* gas-phase dissociative electron attachment e⁻ + ZrCl3(dmae) → ZrCl3 + dmae⁻, dmae: 2-dimethylaminoethoxo: B2GP-PLYP-D3(BJ)//ωB97X-D3(BJ) (remark: not checked against measurements) thermochemical threshold at 0 K 4.06 eV
* the gas-phase dissociative electron attachment e⁻ + Cu(MeCp)2 → Cu(MeCp)⁻ + MeCp: B2GP-PLYP-D3(BJ)//ωB97X-D3(BJ) (remark: not checked against measurements) thermochemical threshold at 0 K 0.90 eV
* the gas-phase dissociative ionization e⁻ + InMe(SMe) → InMe + SMe⁺ (rearranged) + 2 e⁻: PBE0-D3(BJ)//ωB97X-D3(BJ) (remark: not checked against measurements) thermochemical threshold at 0 K 9.62 eV
* gas-phase dissociative ionization e⁻ + PtCl2(tmeda) → PtCl(tmeda) + Cl⁺ + 2 e⁻, tmeda: tetramethylethylenediamine: B2GP-PLYP-D3(BJ)//ωB97X-D3(BJ) (remark: not checked against measurements) thermochemical threshold at 0 K 16.95 eV